Relaxed structures from a DFT study of interstitial O near the interface of Al2O3 on GaN(0001)

They can include metastable forms and reference structures, such as a clean host or a free molecule. Learned potentials proposed many of the starting structures, and made any amorphous part.

A periodic cell (Al52Ga75H4N75O80, charge -1, net moment 1 μB), relaxed in r2SCAN:
286
Lattice="11.4785 0 0 -0.4415 11.47 0 -0.3313 -0.3754 23.6772" pbc="T T T"
N 2.537 3.959 0.05
N 0.787 10.056 0.046
N 8.78 2.466 0.119
N 7.879 5.508 0.064
N 6.539 0.169 0.231
N 0.344 1.677 0.199
N 10.958 4.8 0.173
N 4.736 6.244 0.15
N 1.687 7.044 0.25
N 6.956 8.549 0.153
N 3.906 9.364 0.186
N 10.037 7.835 0.297
N 9.152 10.89 0.286
N 5.65 3.213 0.428
Ga 5.111 1.404 0.695
Ga 2.165 2.174 0.716
Ga 7.464 3.761 0.737
Ga 2.533 10.622 0.722
Ga 8.3 0.737 0.842
Ga 10.51 3.006 0.787
Ga 4.262 4.484 0.777
Ga 1.256 5.216 0.782
Ga 9.582 6.021 0.832
Ga 6.543 6.741 0.763
Ga 3.484 7.573 0.799
Ga 0.342 8.336 0.835
Ga 5.665 9.822 0.822
Ga 10.971 11.322 0.79
Ga 8.675 9.086 0.885
N 5.178 1.41 2.704
N 2.113 2.195 2.695
N 10.514 2.966 2.737
N 7.424 3.729 2.725
N 4.295 4.494 2.747
N 1.238 5.253 2.739
N 6.528 6.779 2.733
N 3.44 7.558 2.748
N 2.537 10.612 2.707
N 10.956 11.367 2.74
N 8.289 0.691 2.777
N 9.616 6.016 2.779
N 0.355 8.317 2.774
N 8.723 9.087 2.811
N 5.651 9.848 2.764
Ga 5.639 3.202 3.321
Ga 6.513 0.173 3.378
Ga 3.424 0.919 3.358
Ga 0.36 1.686 3.368
Ga 8.744 2.472 3.392
Ga 2.543 3.966 3.38
Ga 10.953 4.748 3.39
Ga 7.844 5.507 3.382
Ga 4.761 6.274 3.366
Ga 1.679 7.033 3.388
Ga 10.062 7.805 3.398
Ga 6.955 8.561 3.403
Ga 3.867 9.352 3.363
Ga 0.798 10.102 3.398
Ga 9.181 10.881 3.394
N 6.524 0.173 5.327
N 3.421 0.927 5.318
N 0.349 1.683 5.327
N 8.747 2.461 5.343
N 5.645 3.217 5.294
N 2.538 3.974 5.337
N 10.947 4.742 5.347
N 7.85 5.514 5.33
N 4.76 6.286 5.321
N 1.666 7.033 5.342
N 10.064 7.803 5.348
N 6.968 8.58 5.348
N 3.867 9.349 5.321
N 0.784 10.097 5.346
N 9.188 10.874 5.345
Ga 5.187 1.441 5.947
Ga 4.317 4.492 5.927
Ga 11.393 -0.093 5.997
Ga 8.294 0.672 5.968
Ga 2.104 2.191 5.985
Ga 10.515 2.956 5.989
Ga 7.406 3.73 5.954
Ga 1.227 5.254 5.997
Ga 9.615 6.018 5.971
Ga 6.53 6.791 5.958
Ga 3.432 7.561 5.954
Ga 0.348 8.313 5.987
Ga 8.746 9.086 5.975
Ga 5.634 9.861 5.957
Ga 2.545 10.619 5.977
N 8.298 0.663 7.916
N 5.175 1.445 7.895
N 2.096 2.194 7.943
N 10.523 2.945 7.948
N 7.416 3.733 7.904
N 4.313 4.505 7.872
N 9.61 6.015 7.92
N 6.541 6.809 7.9
N 3.426 7.567 7.903
N 0.349 8.307 7.94
N 8.766 9.086 7.924
N 5.632 9.874 7.902
N 2.533 10.623 7.924
N -0.072 -0.1 7.953
N 1.218 5.254 7.966
Ga 6.515 0.196 8.547
Ga 8.739 2.446 8.544
Ga 5.635 3.229 8.505
Ga 4.768 6.293 8.492
Ga 6.978 8.613 8.516
Ga 3.865 9.359 8.539
Ga 3.423 0.926 8.586
Ga 0.352 1.663 8.642
Ga 2.573 3.971 8.551
Ga 10.905 4.743 8.585
Ga 7.844 5.523 8.559
Ga 1.677 7.051 8.579
Ga 10.067 7.784 8.586
Ga 0.792 10.077 8.615
Ga 9.196 10.874 8.581
N 5.63 3.254 10.428
N 4.781 6.314 10.414
N 6.988 8.666 10.443
N 6.496 0.244 10.486
N 3.4 0.925 10.538
N 8.741 2.449 10.479
N 2.6 3.969 10.512
N 7.815 5.533 10.518
N 10.071 7.752 10.536
N 3.854 9.375 10.475
N 9.218 10.884 10.523
N 0.35 1.634 10.638
N 10.874 4.741 10.555
N 1.696 7.026 10.558
N 0.802 10.016 10.575
Ga 7.392 3.719 11.047
Ga 1.223 5.212 11.006
Ga 4.375 4.552 11.077
Ga 6.512 6.87 11.069
Ga 3.488 7.587 11.077
Ga 8.772 9.107 11.092
Ga 5.633 9.925 11.06
Ga 8.281 0.666 11.176
Ga 5.16 1.51 11.152
Ga 2.128 2.209 11.231
Ga 10.474 2.926 11.151
Ga 2.539 10.611 11.208
Ga 9.536 6.021 11.276
Ga 0.339 8.237 11.257
Ga -0.512 11.266 11.3
H 8.306 0.607 12.708
O 1.09 5.027 12.832
O 6.579 7.4 12.826
O 4.844 1.876 12.928
O 7.308 3.377 12.863
O 4.745 4.759 12.929
O 3.881 7.52 12.871
O 9.068 8.963 12.914
O 5.329 10.03 12.869
O 1.837 2.464 13.072
O 10.383 3.006 13.078
O 9.039 6.144 13.123
O -0.257 10.703 13.085
O 2.543 10.85 13.079
O 0.228 7.856 13.156
Al 5.584 3.277 13.748
Al 8.133 7.677 13.668
Al 0.489 3.602 13.806
Al 5.287 8.412 13.797
Al 8.706 2.906 13.885
Al 4.027 6.086 13.907
Al 0.834 6.38 13.934
Al 4.153 10.945 13.936
Al 10.559 9.2 14.078
Al 1.116 11.156 14.3
Al 2.791 2.396 14.596
O 8.641 1.336 14.749
O 2.426 6.206 14.738
O -0.291 5.233 14.817
O 6.956 8.648 14.841
Al 9.352 5.756 14.906
O 4.235 9.442 14.944
O 5.508 0.492 15.044
O 4.123 3.53 15.01
O 5.081 6.889 15.035
O 0.373 0.813 15.138
O 9.668 7.646 15.086
O 3.008 0.723 15.217
O 6.673 2.979 15.2
O 8.985 4.031 15.166
O 0.692 9.652 15.227
O 9.416 10.241 15.205
Al 10.112 0.491 15.374
O 1.322 3.158 15.393
Al 7.007 1.187 15.605
O 7.536 5.972 15.581
Al 7.935 9.661 15.949
Al 6.496 7.327 16.103
Al 7.471 4.244 16.246
Al 2.416 6.503 16.491
Al 4.482 0.849 16.554
Al 0.558 1.947 16.64
Al -0.184 5.034 16.637
Al 4.062 9.162 16.632
O 7.246 11.122 16.57
Al 4.324 3.927 16.75
O 2.565 8.235 16.805
O 10.294 1.334 16.893
O 9.712 5.852 16.921
O 0.752 6.44 16.904
Al 0.982 9.16 16.894
Al 9.627 7.639 17.019
O 7.963 8.274 17.062
O 6.138 1.479 17.22
O 3.734 2.354 17.309
O 5.929 4.583 17.26
O 5.327 8.068 17.326
O 3.312 5.282 17.354
O 10.772 8.935 17.425
O 4.005 10.733 17.441
O -0.192 3.487 17.457
O 8.479 3.841 17.75
Al 9.612 2.516 18.01
Al 7.158 0.422 18.096
O 1.474 1.331 18.078
O 1.546 9.862 18.474
Al 9.051 5.393 18.659
O 8.502 1.244 18.774
Al 2.902 2.241 18.937
O 2.003 3.842 19.041
Al 5.907 4.74 19.05
O 9.692 7.265 18.97
Al 5.071 7.715 19.047
Al 10.279 9.337 19.118
Al 1.539 -0.032 19.3
Al 2.924 5.336 19.322
O 8.684 10.146 19.35
O 5.928 10.825 19.252
O -0.631 11.048 19.344
O 10.691 5.017 19.365
O 4.665 6.054 19.399
O 1.683 6.675 19.436
O 3.744 8.822 19.418
Al 4.119 10.648 19.366
O 3.465 0.559 19.513
O 10.555 2.251 19.547
O 4.851 3.38 19.517
Al 0.289 3.539 19.503
Al 9.873 0.549 19.679
O 7.524 5.255 19.671
Al 1.946 8.461 19.659
Al -0.193 6.688 19.792
O 6.489 8.13 19.935
Al 7.121 9.716 19.872
O 0.112 8.513 20.081
O 2.074 2.005 20.747
O 1.228 10.994 21.12
Al 5.406 2.99 21.15
O 3.094 5.007 21.213
O 6.88 2.16 21.302
O 0.546 3.901 21.316
O 3.986 10.628 21.318
O 9.367 0.644 21.431
O 10.748 6.379 21.54
O 2.052 8.523 21.5
Al 3.151 0.637 21.552
O 9.003 3.928 21.601
O 5.844 4.755 21.581
Al 7.611 5.147 21.635
O 7.25 9.767 21.645
O 7.995 6.932 21.731
O 4.82 7.618 21.749
O 10.02 9.263 21.75
Al 2.289 3.457 21.781
Al 0.504 9.513 21.77
Al 8.46 2.181 21.903
Al 4.461 5.846 21.945
Al 6.604 8.078 21.88
O 4.057 2.305 21.975
Al 10.617 4.623 21.988
Al 3.656 9.018 21.993
Al 9.595 7.554 22.145
Al 8.777 10.489 22.139
H 6.215 -0.237 22.885
H 0.016 1.288 22.853
H 1.361 6.705 22.906
N 3.06 0.503 23.658

A periodic cell (Al52Ga75H4N75O80), relaxed in r2SCAN:
286
Lattice="11.4785 0 0 -0.4415 11.47 0 -0.3313 -0.3754 23.6772" pbc="T T T"
N 7.873 5.509 0.042
N 0.786 10.072 0.037
N 8.768 2.464 0.091
N 2.525 3.999 0.077
N 6.533 0.167 0.24
N 0.341 1.685 0.191
N 10.959 4.8 0.155
N 4.744 6.244 0.172
N 6.96 8.547 0.152
N 3.901 9.363 0.187
N 5.55 3.192 0.269
N 1.685 7.056 0.259
N 10.041 7.834 0.303
N 9.15 10.892 0.281
Ga 2.16 2.191 0.702
Ga 7.427 3.755 0.686
Ga 2.529 10.622 0.727
Ga 8.299 0.736 0.839
Ga 5.111 1.367 0.773
Ga 10.498 3.011 0.783
Ga 4.24 4.517 0.845
Ga 1.23 5.239 0.815
Ga 9.578 6.016 0.824
Ga 6.552 6.744 0.774
Ga 3.482 7.576 0.816
Ga 0.342 8.35 0.842
Ga 5.666 9.813 0.827
Ga 10.965 11.33 0.792
Ga 8.678 9.088 0.887
N 5.169 1.409 2.728
N 2.108 2.198 2.68
N 10.498 2.969 2.728
N 7.385 3.719 2.671
N 6.522 6.779 2.735
N 2.531 10.618 2.702
N 10.949 11.37 2.736
N 8.28 0.69 2.77
N 4.286 4.497 2.778
N 1.225 5.258 2.756
N 9.604 6.011 2.768
N 3.433 7.559 2.756
N 0.349 8.321 2.775
N 8.717 9.088 2.809
N 5.645 9.846 2.765
Ga 5.628 3.204 3.349
Ga 6.512 0.165 3.391
Ga 3.406 0.92 3.374
Ga 0.349 1.689 3.364
Ga 8.722 2.476 3.376
Ga 2.527 3.966 3.396
Ga 10.937 4.747 3.397
Ga 7.83 5.494 3.369
Ga 4.757 6.283 3.387
Ga 1.67 7.039 3.403
Ga 10.052 7.801 3.398
Ga 6.953 8.56 3.409
Ga 3.861 9.355 3.372
Ga 0.789 10.105 3.402
Ga 9.175 10.882 3.396
N 6.517 0.169 5.331
N 3.41 0.925 5.322
N 0.34 1.684 5.32
N 8.734 2.462 5.327
N 5.638 3.214 5.303
N 2.528 3.971 5.343
N 10.937 4.74 5.347
N 7.84 5.505 5.316
N 4.753 6.286 5.33
N 1.659 7.033 5.348
N 10.056 7.799 5.344
N 6.962 8.577 5.349
N 3.859 9.349 5.323
N 0.777 10.097 5.345
N 9.181 10.874 5.342
Ga 4.308 4.491 5.936
Ga 11.385 -0.093 5.997
Ga 8.288 0.672 5.968
Ga 5.179 1.435 5.955
Ga 2.091 2.189 5.993
Ga 10.503 2.953 5.985
Ga 7.401 3.727 5.961
Ga 1.216 5.253 6.002
Ga 9.603 6.015 5.97
Ga 6.527 6.787 5.961
Ga 3.425 7.562 5.963
Ga 0.338 8.313 5.991
Ga 8.74 9.085 5.976
Ga 5.628 9.856 5.963
Ga 2.535 10.616 5.984
N -0.078 -0.105 7.95
N 8.293 0.66 7.913
N 5.168 1.44 7.897
N 2.088 2.189 7.946
N 10.514 2.939 7.942
N 7.409 3.727 7.906
N 4.306 4.5 7.876
N 9.601 6.01 7.916
N 6.536 6.802 7.899
N 3.421 7.563 7.907
N 0.342 8.303 7.941
N 8.76 9.083 7.922
N 5.626 9.869 7.904
N 2.526 10.617 7.927
N 1.211 5.249 7.967
Ga 6.51 0.192 8.545
Ga 8.733 2.441 8.546
Ga 5.628 3.223 8.509
Ga 4.763 6.287 8.494
Ga 6.974 8.607 8.514
Ga 3.858 9.355 8.542
Ga 3.415 0.92 8.589
Ga 0.343 1.658 8.641
Ga 2.566 3.966 8.552
Ga 10.896 4.737 8.582
Ga 7.837 5.516 8.561
Ga 1.67 7.046 8.579
Ga 10.06 7.778 8.583
Ga 0.784 10.073 8.619
Ga 9.191 10.871 8.58
N 5.624 3.243 10.433
N 4.776 6.305 10.416
N 6.985 8.658 10.441
N 6.493 0.239 10.482
N 3.394 0.917 10.539
N 8.736 2.443 10.479
N 2.595 3.961 10.511
N 7.808 5.523 10.517
N 10.064 7.744 10.532
N 3.849 9.37 10.477
N 9.215 10.879 10.523
N 0.343 1.627 10.635
N 10.867 4.733 10.55
N 1.692 7.018 10.557
N 0.796 10.01 10.579
Ga 1.217 5.204 10.998
Ga 5.631 9.919 11.049
Ga 10.468 2.919 11.148
Ga 7.386 3.709 11.05
Ga 4.37 4.543 11.078
Ga 6.508 6.862 11.066
Ga 3.484 7.581 11.073
Ga 8.769 9.102 11.085
Ga 8.277 0.659 11.177
Ga 5.154 1.498 11.15
Ga 2.121 2.2 11.221
Ga 0.333 8.228 11.248
Ga 2.533 10.604 11.212
Ga 9.53 6.012 11.268
Ga -0.516 11.263 11.304
H 8.304 0.602 12.709
O 1.082 5.013 12.823
O 6.578 7.388 12.826
O 4.838 1.844 12.936
O 7.304 3.356 12.865
O 4.741 4.735 12.936
O 3.889 7.517 12.867
O 9.071 8.963 12.91
O 5.343 10.029 12.859
O 1.83 2.446 13.065
O 10.382 2.991 13.081
O 9.029 6.131 13.117
O 0.22 7.843 13.147
O -0.257 10.709 13.097
O 2.549 10.847 13.088
Al 5.584 3.251 13.748
Al 8.137 7.675 13.655
Al 0.49 3.589 13.795
Al 5.292 8.413 13.785
Al 8.706 2.889 13.885
Al 4.041 6.082 13.891
Al 0.838 6.37 13.918
Al 4.172 10.952 13.918
Al 10.563 9.196 14.065
Al 1.129 11.123 14.314
Al 2.789 2.371 14.576
O 2.436 6.176 14.716
O 8.652 1.321 14.755
O -0.292 5.229 14.811
O 6.958 8.637 14.834
Al 9.343 5.738 14.889
O 4.247 9.444 14.927
O 5.52 0.482 15.046
O 4.121 3.487 15.021
O 5.075 6.88 15.044
O 9.643 7.628 15.074
O 3.022 0.719 15.24
O 0.416 0.772 15.194
O 6.673 2.964 15.203
O 8.978 4.022 15.164
O 0.699 9.596 15.208
O 9.428 10.241 15.21
Al 10.139 0.492 15.374
O 1.324 3.146 15.384
Al 7.017 1.175 15.604
O 7.531 5.955 15.616
Al 7.938 9.656 15.933
Al 6.497 7.326 16.099
Al 7.46 4.228 16.247
Al 4.484 0.845 16.544
Al 2.446 6.488 16.459
Al -0.159 5.072 16.618
Al 4.081 9.158 16.609
O 7.241 11.104 16.569
Al 0.589 1.97 16.661
Al 4.305 3.9 16.749
O 0.761 6.512 16.844
O 2.611 8.207 16.789
O 10.31 1.412 16.86
O 9.73 5.846 16.93
Al 0.975 9.037 16.855
Al 9.606 7.627 16.984
O 7.957 8.278 17.06
O 6.141 1.47 17.221
O 5.906 4.542 17.279
O 5.337 8.07 17.328
O 3.756 2.336 17.366
O 3.256 5.231 17.364
O 10.758 8.901 17.398
O 4.015 10.722 17.434
O -0.108 3.547 17.489
O 8.481 3.838 17.748
Al 9.566 2.492 18.015
Al 7.142 0.393 18.088
O 1.463 1.411 18.176
O 1.536 9.801 18.427
Al 9.057 5.393 18.646
O 8.503 1.2 18.751
Al 3.045 2.255 19.049
O 9.683 7.266 18.977
Al 5.069 7.707 19.038
Al 5.902 4.741 19.058
Al 10.254 9.302 19.078
Al 1.528 -0.085 19.187
O 2.044 3.797 19.183
O -0.644 11.02 19.237
Al 2.909 5.346 19.327
Al 4.102 10.621 19.329
O 5.908 10.817 19.264
Al 0.271 3.536 19.399
O 10.684 5.019 19.399
O 4.645 6.044 19.37
O 1.656 6.667 19.427
O 3.736 8.808 19.429
O 8.677 10.127 19.373
O 3.376 0.47 19.493
O 10.54 2.24 19.525
O 4.842 3.353 19.594
O 7.533 5.266 19.646
Al 1.932 8.449 19.646
Al 9.878 0.517 19.656
Al -0.212 6.697 19.799
O 6.477 8.121 19.945
Al 7.108 9.709 19.879
O 0.095 8.52 20.075
O 2.746 2.142 21.052
O 1.108 11.077 21.097
O 6.956 2.167 21.2
Al 5.534 3.071 21.181
O 0.518 3.756 21.296
O 3.071 5.102 21.254
O 3.955 10.621 21.332
O 9.403 0.635 21.417
O 5.889 4.847 21.521
O 2.03 8.587 21.48
Al 3.083 0.451 21.599
O 9.015 3.94 21.585
Al 7.654 5.189 21.609
O 10.784 6.369 21.556
O 7.235 9.776 21.65
O 8.026 6.958 21.718
Al 2.219 3.625 21.842
O 4.82 7.624 21.759
O 10.022 9.265 21.76
Al 0.462 9.535 21.757
Al 8.506 2.181 21.876
Al 6.613 8.081 21.886
Al 10.632 4.601 21.963
Al 4.478 5.865 21.979
Al 3.65 8.996 22
Al 8.773 10.487 22.135
Al 9.624 7.553 22.155
O 4.602 2.692 22.598
H -0.006 1.288 22.846
H 6.193 -0.23 22.895
H 1.353 6.711 22.915
N 3.077 0.516 23.628

A periodic cell (Al52Ga75H4N75O80), relaxed in r2SCAN:
286
Lattice="11.4785 0 0 -0.4415 11.47 0 -0.3313 -0.3754 23.6772" pbc="T T T"
N 7.863 5.491 0.039
N 0.79 10.08 0.025
N 8.754 2.451 0.106
N 2.524 4.001 0.089
N 10.957 4.774 0.134
N 6.96 8.548 0.148
N 6.543 0.17 0.23
N 4.747 6.263 0.17
N 3.903 9.363 0.187
N 0.372 1.68 0.277
N 1.682 7.054 0.251
N 10.041 7.826 0.288
N 9.154 10.885 0.273
Ga 5.166 1.481 0.675
Ga 7.359 3.731 0.67
Ga 2.543 10.625 0.742
Ga 8.305 0.73 0.849
Ga 2.195 2.203 0.752
Ga 10.472 3.007 0.796
Ga 4.315 4.468 0.755
Ga 1.225 5.236 0.812
Ga 9.574 5.997 0.806
Ga 6.557 6.744 0.771
Ga 3.481 7.57 0.818
Ga 0.339 8.348 0.83
Ga 5.67 9.824 0.825
Ga 10.958 11.311 0.81
Ga 8.68 9.078 0.882
N 5.189 1.438 2.666
N 2.126 2.203 2.711
N 10.503 2.97 2.742
N 7.399 3.724 2.674
N 4.309 4.489 2.718
N 6.532 6.784 2.732
N 2.54 10.621 2.707
N 10.955 11.37 2.748
N 8.291 0.689 2.776
N 1.229 5.26 2.752
N 9.614 6.012 2.755
N 3.437 7.56 2.755
N 0.354 8.327 2.765
N 8.724 9.089 2.805
N 5.65 9.852 2.761
Ga 5.643 3.213 3.334
Ga 6.511 0.182 3.368
Ga 3.442 0.928 3.357
Ga 0.358 1.694 3.372
Ga 8.725 2.48 3.379
Ga 2.554 3.981 3.378
Ga 10.943 4.749 3.397
Ga 7.841 5.494 3.361
Ga 4.765 6.272 3.359
Ga 1.673 7.042 3.396
Ga 10.058 7.8 3.39
Ga 6.957 8.565 3.405
Ga 3.87 9.354 3.37
Ga 0.798 10.107 3.406
Ga 9.178 10.88 3.403
N 6.52 0.177 5.317
N 3.428 0.929 5.312
N 0.348 1.687 5.326
N 8.739 2.464 5.333
N 5.644 3.219 5.295
N 2.541 3.981 5.332
N 10.943 4.745 5.348
N 7.849 5.511 5.313
N 4.76 6.286 5.312
N 1.664 7.038 5.343
N 10.062 7.802 5.34
N 6.967 8.583 5.346
N 3.867 9.351 5.322
N 0.785 10.1 5.347
N 9.185 10.876 5.348
Ga 4.318 4.495 5.931
Ga 11.391 -0.091 5.996
Ga 8.288 0.675 5.967
Ga 5.19 1.442 5.953
Ga 2.106 2.195 5.979
Ga 10.508 2.958 5.984
Ga 7.406 3.733 5.957
Ga 1.225 5.257 5.995
Ga 9.61 6.019 5.969
Ga 6.531 6.79 5.951
Ga 3.432 7.562 5.952
Ga 0.344 8.315 5.989
Ga 8.745 9.086 5.976
Ga 5.635 9.865 5.959
Ga 2.546 10.622 5.978
N -0.075 -0.102 7.949
N 8.292 0.664 7.918
N 5.176 1.446 7.898
N 2.096 2.194 7.938
N 10.518 2.946 7.944
N 7.413 3.734 7.905
N 4.314 4.506 7.873
N 9.606 6.016 7.918
N 6.54 6.809 7.894
N 3.425 7.568 7.9
N 0.346 8.306 7.941
N 8.764 9.085 7.924
N 5.631 9.877 7.905
N 2.532 10.622 7.924
N 1.216 5.255 7.963
Ga 8.736 2.446 8.545
Ga 5.634 3.228 8.509
Ga 2.571 3.973 8.543
Ga 4.768 6.296 8.489
Ga 6.976 8.612 8.515
Ga 3.863 9.358 8.539
Ga 6.51 0.198 8.559
Ga 3.423 0.925 8.583
Ga 0.348 1.663 8.63
Ga 10.903 4.743 8.582
Ga 7.841 5.523 8.559
Ga 1.676 7.051 8.577
Ga 10.064 7.782 8.586
Ga 0.789 10.077 8.612
Ga 9.193 10.874 8.579
N 5.629 3.25 10.434
N 4.778 6.318 10.41
N 6.985 8.663 10.446
N 6.484 0.248 10.506
N 3.398 0.921 10.537
N 8.739 2.448 10.482
N 2.599 3.972 10.503
N 7.812 5.53 10.52
N 10.067 7.749 10.538
N 3.852 9.371 10.477
N 9.214 10.883 10.524
N 0.343 1.63 10.624
N 10.873 4.74 10.556
N 1.695 7.025 10.559
N 0.799 10.014 10.574
Ga 7.391 3.716 11.049
Ga 1.223 5.212 11.003
Ga 10.474 2.924 11.143
Ga 4.375 4.555 11.068
Ga 6.507 6.866 11.068
Ga 3.486 7.584 11.084
Ga 8.77 9.106 11.088
Ga 5.63 9.92 11.062
Ga 8.278 0.664 11.18
Ga 5.141 1.518 11.173
Ga 2.121 2.208 11.196
Ga 2.536 10.606 11.202
Ga 9.533 6.017 11.274
Ga 0.337 8.234 11.252
Ga -0.513 11.265 11.294
H 8.311 0.606 12.713
O 1.103 5.026 12.835
O 6.575 7.386 12.83
O 4.773 1.944 12.948
O 7.315 3.366 12.872
O 4.774 4.783 12.91
O 3.874 7.51 12.886
O 9.067 8.962 12.916
O 5.326 10.002 12.875
O 1.836 2.45 13.032
O 10.398 3.002 13.08
O 9.03 6.133 13.131
O -0.252 10.698 13.086
O 2.551 10.831 13.082
O 0.221 7.85 13.158
Al 5.604 3.314 13.742
Al 8.132 7.674 13.656
Al 0.517 3.584 13.788
Al 5.287 8.389 13.802
Al 8.729 2.905 13.882
Al 4.025 6.069 13.913
Al 0.836 6.377 13.935
Al 4.156 10.904 13.939
Al 10.563 9.196 14.065
Al 1.129 11.131 14.294
Al 2.861 2.393 14.501
O 8.657 1.335 14.748
O -0.288 5.237 14.831
O 2.424 6.2 14.757
O 6.959 8.627 14.844
Al 9.339 5.742 14.91
O 5.542 0.471 15.005
O 4.121 3.603 14.986
O 4.242 9.427 14.969
O 5.076 6.863 15.057
O 9.649 7.634 15.094
O 3.058 0.736 15.2
O 0.42 0.784 15.153
O 6.65 2.979 15.222
O 8.975 4.023 15.177
O 0.711 9.622 15.227
O 9.439 10.247 15.209
O 1.376 3.139 15.348
Al 10.148 0.502 15.359
Al 7.027 1.177 15.589
O 7.522 5.946 15.64
Al 7.954 9.647 15.933
Al 6.497 7.323 16.117
Al 7.459 4.224 16.28
Al 4.505 0.842 16.492
Al 2.418 6.497 16.504
Al 0.635 1.972 16.615
Al -0.169 5.081 16.638
O 7.252 11.098 16.554
Al 4.338 3.966 16.715
Al 4.068 9.164 16.658
O 10.339 1.439 16.832
O 2.588 8.22 16.846
O 9.718 5.847 16.948
O 0.74 6.516 16.897
Al 0.973 9.095 16.884
Al 9.617 7.63 17.012
O 7.962 8.275 17.07
O 6.146 1.442 17.204
O 3.817 2.367 17.268
O 5.325 8.06 17.342
O 5.918 4.526 17.358
O 3.227 5.219 17.402
O 10.764 8.921 17.433
O -0.018 3.554 17.491
O 3.972 10.758 17.459
O 8.506 3.829 17.759
Al 9.586 2.479 18.011
Al 7.153 0.376 18.076
O 1.517 1.365 18.079
O 1.552 9.849 18.474
O 8.503 1.212 18.729
Al 9.042 5.376 18.677
Al 3.297 2.318 18.953
O 9.687 7.258 18.999
Al 5.067 7.675 19.054
Al 10.252 9.297 19.122
Al 1.524 -0.027 19.183
Al 5.886 4.637 19.185
O 2.135 3.669 19.304
O 8.665 10.125 19.321
O 5.904 10.807 19.252
O -0.637 11.021 19.343
Al 0.304 3.514 19.381
O 10.69 4.992 19.386
Al 2.925 5.312 19.372
O 4.644 6.01 19.41
O 3.746 8.815 19.421
Al 4.09 10.655 19.354
O 10.579 2.211 19.504
O 1.67 6.637 19.457
O 3.38 0.602 19.607
Al 1.946 8.437 19.644
Al 9.846 0.513 19.669
O 4.803 3.27 19.663
O 7.526 5.21 19.695
Al -0.208 6.669 19.812
O 6.491 8.093 19.928
Al 7.106 9.688 19.86
O 0.115 8.504 20.083
O 1.582 -0.296 21.159
O 0.566 3.796 21.244
O 6.727 2.113 21.349
O 3.058 5.12 21.297
O 3.979 10.62 21.325
O 9.203 0.594 21.354
Al 5.229 2.952 21.549
O 5.802 4.775 21.533
O 10.755 6.321 21.547
O 2.044 8.637 21.467
O 3.396 2.29 21.553
O 8.965 3.86 21.576
Al 7.599 5.122 21.641
O 7.228 9.74 21.632
Al 3.183 0.462 21.677
O 8.005 6.911 21.724
O 4.823 7.638 21.742
O 10.009 9.257 21.729
Al 0.468 9.548 21.754
Al 8.35 2.128 21.889
Al 2.219 3.645 21.878
Al 10.603 4.524 21.936
Al 6.621 8.059 21.881
Al 4.475 5.893 21.985
Al 3.664 9.001 22.01
H 0.564 0.734 22.092
Al 9.607 7.523 22.139
Al 8.744 10.476 22.13
O 0.054 1.478 22.492
H 6.248 -0.234 22.886
H 1.349 6.697 22.908
N 3.092 0.512 23.654
N 5.259 2.864 23.654
